First-principles data

Within HSE06, an interstitial O2 molecule in amorphous In-Ga-Zn oxide (In:Ga:Zn = 1:1:2) (at a site beside a void where it rests at charge 0 as a triplet O2 molecule, with O bonded to no metal, and O bonded to Zn at 2.46 Å, Fermi level at the conduction band minimum, against O2 gas) (remark: a learned potential made the glass; not checked against measurements, and a related check on crystals missed; without dispersion; one site in one model) is found to have an energy of formation for charge state 0 of 0.75 eV, an energy of formation for charge state -1 of 0.37 eV and an energy of formation for charge state -2 of 0.03 eV.